## Ba3Sc2S6 (#139), at 300 K
r2SCAN+rVV10 results
phonon frequency below which 50% of the heat is carried for a grain size of 100 nm: 159 cm^-1
phonon frequency below which 90% of the heat is carried for a grain size of 100 nm: 297 cm^-1

## pyrite PtN2, at 300 K
r²SCAN results
phonon frequency below which 50% of the heat is carried for a grain size of 100 nm: 158 cm^-1
phonon frequency below which 90% of the heat is carried for a grain size of 100 nm: 524 cm^-1

## Hf2Pt2InBi (#122), at 600 K
r²SCAN results
phonon frequency below which 50% of the heat is carried for a grain size of 100 nm: 57 cm^-1
phonon frequency below which 90% of the heat is carried for a grain size of 100 nm: 111 cm^-1

## MgCr2Te4 (#227), at 300 K
r2SCAN+rVV10 results
phonon frequency below which 50% of the heat is carried for a grain size of 100 nm: 48 cm^-1
phonon frequency below which 90% of the heat is carried for a grain size of 100 nm: 89 cm^-1

## Ca2FeTaO6 (#14), at 300 K
r2SCAN+U results
phonon frequency below which 50% of the heat is carried for a grain size of 100 nm: 87 cm^-1
phonon frequency below which 90% of the heat is carried for a grain size of 100 nm: 288 cm^-1

## SrMnO2I (#63), at 300 K
r2SCAN+U results
phonon frequency below which 50% of the heat is carried for a grain size of 100 nm: 141 cm^-1
phonon frequency below which 90% of the heat is carried for a grain size of 100 nm: 357 cm^-1

## PdPS (#60), at 600 K
r2SCAN+rVV10 results
phonon frequency below which 50% of the heat is carried for a grain size of 100 nm: 72 cm^-1
phonon frequency below which 90% of the heat is carried for a grain size of 100 nm: 151 cm^-1

## half-Heusler ZrRhBi, at 300 K
r²SCAN results
phonon frequency below which 50% of the heat is carried for a grain size of 100 nm: 69 cm^-1
phonon frequency below which 90% of the heat is carried for a grain size of 100 nm: 148 cm^-1

## MnAl2AsO8 (#65), at 300 K
r2SCAN+U results
phonon frequency below which 50% of the heat is carried for a grain size of 100 nm: 172 cm^-1
phonon frequency below which 90% of the heat is carried for a grain size of 100 nm: 371 cm^-1

## TbBi2O4I (#123), at 300 K
r²SCAN results
phonon frequency below which 50% of the heat is carried for a grain size of 100 nm: 73 cm^-1
phonon frequency below which 90% of the heat is carried for a grain size of 100 nm: 303 cm^-1

## AgCrO2F2 (P21/m), at 300 K
r2SCAN+U results
phonon frequency below which 50% of the heat is carried for a grain size of 100 nm: 69 cm^-1
phonon frequency below which 90% of the heat is carried for a grain size of 100 nm: 470 cm^-1

## CdCr2S4 thiospinel, at 600 K
r²SCAN results
phonon frequency below which 50% of the heat is carried for a grain size of 100 nm: 71 cm^-1
phonon frequency below which 90% of the heat is carried for a grain size of 100 nm: 199 cm^-1

## ordered Mg0.5Hg0.5Se (#11), at 300 K
r2SCAN+rVV10 results
phonon frequency below which 50% of the heat is carried for a grain size of 100 nm: 45 cm^-1
phonon frequency below which 90% of the heat is carried for a grain size of 100 nm: 151 cm^-1

## SrAg(SeO3)2 (C2/c), at 300 K
r²SCAN results
phonon frequency below which 50% of the heat is carried for a grain size of 100 nm: 50 cm^-1
phonon frequency below which 90% of the heat is carried for a grain size of 100 nm: 141 cm^-1

## Cu2CdGeSe3S (#8), at 300 K
r²SCAN results
phonon frequency below which 50% of the heat is carried for a grain size of 100 nm: 36 cm^-1
phonon frequency below which 90% of the heat is carried for a grain size of 100 nm: 83 cm^-1

## Sr2Cu3O4Br2 (I4/mmm), at 300 K
r²SCAN results
phonon frequency below which 50% of the heat is carried for a grain size of 100 nm: 85 cm^-1
phonon frequency below which 90% of the heat is carried for a grain size of 100 nm: 287 cm^-1